{"formula": "AgC4N3", "sg": "Ima2", "xc": "r2SCAN+rVV10", "volume [Å³/atom]": 14.8}
{"formula": "HfRh2Zr", "sg": "Cmcm", "xc": "r2SCAN", "volume [Å³/atom]": 17.8}
{"formula": "Sc4Ni3Si", "sg": "Pmm2", "xc": "r2SCAN", "volume [Å³/atom]": 16.9}
{"formula": "MoO3Y", "sg": "Pnma", "xc": "r2SCAN+rVV10", "volume [Å³/atom]": 12.0}
{"formula": "InS3Sc", "sg": "P21/m", "xc": "r2SCAN+rVV10", "volume [Å³/atom]": 22.4}
{"formula": "InTe3Y", "sg": "Cmc21", "xc": "r2SCAN+rVV10", "volume [Å³/atom]": 36.0}
{"formula": "Ga2MgN4Si", "sg": "Pmn21", "xc": "r2SCAN+rVV10", "volume [Å³/atom]": 10.9}
{"formula": "Al4Ca", "sg": "I4/mmm", "xc": "r2SCAN", "volume [Å³/atom]": 20.9}
{"formula": "B6NbZr2", "sg": "P6/mmm", "xc": "r2SCAN", "volume [Å³/atom]": 9.9}
{"formula": "GeO6TeZn", "sg": "P42nm", "xc": "r2SCAN", "volume [Å³/atom]": 10.4}
{"formula": "Ge2LaMn2", "sg": "I4/mmm", "xc": "r2SCAN", "volume [Å³/atom]": 19.8}
{"formula": "Mo31O48V", "sg": "R3", "xc": "r2SCAN+U", "volume [Å³/atom]": 12.0}